DFT results

Compound  Symmetry  Case  Theory  Remark  Calculated bandgap energy [eV]
Dy₂Pt₅Si₂  P4/mmm  -  r2SCAN  -  0.00
C₄H₆N₂S₄  P-1  at p = 1 GPa  HSE06+D3  -  1.84
ordered CdS₀.₇₅Se₀.₂₅  Pmn2₁  -  HSE06  -  2.02
FeNiPd  I4mm  -  HSE06  -  0.00
Mg3S2Se  R3m  -  TASK  -  5.24
Ge₅NiRu₄  C2/m  -  r2SCAN  -  0.00
C₈O₄Se₂  Pnnm  at p = 1 GPa  r2SCAN+D3(BJ)  -  1.34
AuCa₂Pt  Amm2  -  HSE06  -  0.00
Mo₇Ni  P4/mmm  -  LDA  -  0.00
La2PdZnP2O2  P-4m2  -  r2SCAN  -  0.00
Fe₄MnV  F-43m  -  PBEsol  doubtful  0.00
PbReF6  R-3  -  r2SCAN  -  2.44